Cl3CrRb (space group No. 15)
functional: PBEsol
remark: not the ground state
largest single-site spin moment (m_max): 3.467 μB

Cr (space group Im-3m), (311) surface, 6.4 Å film
functional: HSE12s
E_vac − E_F: 4.11 eV
experiment: Cr (Im-3m): work function = 4.5 eV (approximate)

InAl3SbAs3 (space group Pmm2)
functional: PBEsol
V/N: 25.7 Å^3/atom

Al2As6In5Sb (space group No. 8), neutral As-on-Al antisite (As_{Al}) (next to 4 As), 28-atom simulation cell
functional: r2SCAN
average outward displacement of the defect's nearest neighbors: 0.122 Å
maximum displacement of a host atom from its unrelaxed position: 0.168 Å